Compound  Space group  System  Functional  Remark  Result
Mo3Pb  Pm-3n  -  DFT-PBEsol  -  formation energy 0.40 eV/atom
TaTi2MoCo2  Fmm2  -  DFT (r2SCAN)  -  density 9.397 g/cm³; mean distance to the nearest neighbour 2.517 Å; lattice constant a 4.947 Å; lattice constant b 8.554 Å; lattice constant c 8.193 Å; mean distance from the Ti site to its 15 nearest neighbours 2.911 Å
CuAuZnGeS4  I-4  -  DFT-PBEsol  -  bulk modulus 82 GPa
BeCdO2  I-42d  [100] axis strained uniaxially by -2%  hybrid DFT (HSE06)  -  computed band gap 2.86 eV
Cs2Au2TeSe5  C2  -  DFT-PBEsol  -  longitudinal speed of sound in a polycrystal 2.078 km/s; transverse speed of sound in a polycrystal 1.099 km/s; elastic Debye temperature 116.3 K
MgCdSSe  P3m1  ε_biax = +2% in the (0001) plane  DFT-PBEsol  without LO-TO splitting  highest zone-center phonon frequency 314 cm-1
La2OS2  P4/nmm  -  r2SCAN+D3(BJ)  -  mean electron effective mass 0.46 m_e
Hg4SSeTe2  P3m1  -  DFT-PBEsol  -  formation energy -0.14 eV/atom